{"compound": "FeVO4", "space_group": "I41md", "system": "transition: Néel", "method": "r²SCAN fit to orders, mean field", "mean-field Néel temperature by the fit to orders [K]": 417}
{"compound": "thortveitite-type Mn2P2O7", "space_group": "C2/m", "system": "transition: Néel", "method": "r²SCAN+U fit to orders, mean field", "mean-field Néel temperature by the fit to orders [K]": 17}
{"compound": "MgNi3O4", "space_group": "Pm-3m", "system": "transition: Néel", "method": "r²SCAN+U fit to orders, mean field", "mean-field Néel temperature by the fit to orders [K]": 476}
{"compound": "MnNaSb", "space_group": "P4/nmm", "system": "transition: Néel", "method": "r²SCAN+rVV10 fit to orders, mean field", "mean-field Néel temperature by the fit to orders [K]": 1095}
{"compound": "rutile-type manganese difluoride", "system": "transition: Néel", "method": "r²SCAN+U fit to orders", "mean-field Néel temperature by the fit to orders [K]": 77, "Curie-Weiss temperature by the fit to orders [K]": -65, "magnon bandwidth by the fit to orders [meV]": 9, "magnon speed by the fit to orders [km/s]": 2.6, "observed": "Curie-Weiss temperature -80 K (approximate, magnetic susceptibility)"}
{"compound": "Cl6Mo2Se6W3", "space_group": "P31m", "system": "transition: Néel", "method": "r²SCAN+rVV10 fit to orders, mean field", "mean-field Néel temperature by the fit to orders [K]": 1363}
{"compound": "Ag2Fe4Se2S5", "space_group": "C2", "system": "transition: Néel", "method": "r²SCAN fit to orders, mean field", "mean-field Néel temperature by the fit to orders [K]": 1726}
{"compound": "manganese monoxide", "space_group": "Pa-3", "system": "transition: Néel", "method": "r²SCAN+U fit to orders, mean field", "mean-field Néel temperature by the fit to orders [K]": 714}
{"compound": "brownmillerite Co2O5Sr2", "space_group": "Pnma", "system": "transition: Néel", "method": "r²SCAN+U fit to orders", "mean-field Néel temperature by the fit to orders [K]": 774, "Curie-Weiss temperature by the fit to orders [K]": -730, "magnon bandwidth by the fit to orders [meV]": 127, "magnon speed by the fit to orders [km/s]": 28.8}
{"compound": "RuTcI4Cl2", "space_group": "C2/m", "system": "transition: Néel", "method": "r²SCAN+rVV10 fit to orders, mean field", "mean-field Néel temperature by the fit to orders [K]": 151}
{"compound": "SrCrF4", "space_group": "P4/mmm", "system": "transition: Néel", "method": "r²SCAN+U fit to orders, mean field", "mean-field Néel temperature by the fit to orders [K]": 109}
{"compound": "CoF6Tl", "space_group": "P-1", "system": "transition: Néel", "method": "r²SCAN+U fit to orders, mean field", "mean-field Néel temperature by the fit to orders [K]": 22}
{"compound": "CrO3SbSr3", "space_group": "P6_3/m", "system": "transition: Néel", "method": "r²SCAN+rVV10 fit to orders, mean field", "mean-field Néel temperature by the fit to orders [K]": 1248}
{"compound": "KBiFe2O5", "space_group": "P4/mmm", "system": "transition: Néel", "method": "r²SCAN+U fit to orders, mean field", "mean-field Néel temperature by the fit to orders [K]": 1073}
{"compound": "tungsten(III) chloride", "space_group": "Pm-3m", "system": "transition: Néel", "method": "r²SCAN+U+rVV10 fit to orders, mean field", "mean-field Néel temperature by the fit to orders [K]": 701}
{"compound": "β-sodium ferrite", "system": "transition: Néel", "method": "r²SCAN fit to orders, mean field", "mean-field Néel temperature by the fit to orders [K]": 1671}
{"compound": "Mn2O3Zn", "space_group": "P-4m2", "system": "transition: Néel", "method": "r²SCAN fit to orders, mean field", "mean-field Néel temperature by the fit to orders [K]": 659}
{"compound": "Fe2O4RbTl", "space_group": "R-3", "system": "transition: Néel", "method": "r²SCAN+U fit to orders, mean field", "mean-field Néel temperature by the fit to orders [K]": 1285}